Calculations on one impact of a neutral 25 eV Ar atom on hydroxylated α-Al₂O₃(0001) with bridging OH at 15.3 per nm² (θ = 0°, aim point 0.1 Å from the topmost Al atom, impact parameters 1.63 Å to H at 0.8 Å above the top and 1.67 Å to H at 0.8 Å above the top, T = 0 K, at peak force on the projectile) with r2SCAN molecular dynamics (remark: the total energy wasn't well conserved; one trajectory, not a mean) yield a kinetic energy E_kin of the bombarding particle of 3.29 eV.
With RPBE//r2SCAN+rVV10, we obtain for the ligand transfer F* + SiCl2(CH3)2 → Cl* + SiFCl(CH3)2, which hands Cl to a top Sc atom (originally bonded to 6 F) on ScF3(100) at its sixfold site (1.62 nm² cell) (remark: r2SCAN+rVV10 missed its lab check on barriers; a lower path may exist; a more strongly bound state lies off this path; other bonds change too; the barrier may be largely the molecule's release from another site; the saddle covers only part of the step) a max_(i<j) (Ej − Ei) along the reaction path, including desorption of 0.67 eV.
With r²SCAN, we obtain for an O atom (bonded to 2 In and 2 Ga; 2.51 Å from the defect) at an O vacancy holding two H (charge 0; as two H on metals; the missing O was bonded to 1 In and 2 Ga; nearest metals Ga at 1.9 Å, Ga at 2.0 Å, In at 2.5 Å, In at 3.1 Å and In at 3.3 Å) in amorphous In-Ga-O with In:Ga = 2:1 (remark: such values missed their lab check; a learned potential made the glass) an electric quadrupole coupling constant C_Q of the O-17 nucleus of -2.35 MHz and an asymmetry ηQ of the quadrupole coupling tensor of 0.80.
Calculations on an interface-adjacent H interstitial in the SiO₂/GaN(1-100) heterostructure (z = 0.1 Å into a-SiO₂ (z = 0 at interface 1), nearest bonded atoms 1 O at q = +1 and 1 Si at q = -1) with HSE (remark: one site in one model; a metastable level; the H stays a proton, with its electrons on the stack's own atoms; this method missed its lab check) yield a Fermi level position above the GaN VBM where the stable charge state changes between 0 and -1 of 2.47 eV, a conduction band minimum of GaN minus the (0/-1) charge transition level of 0.74 eV, a defect level (0/-1) above EV of a-SiO₂ of 3.36 eV and an EC − Et (0/-1, a-SiO₂) of 4.11 eV.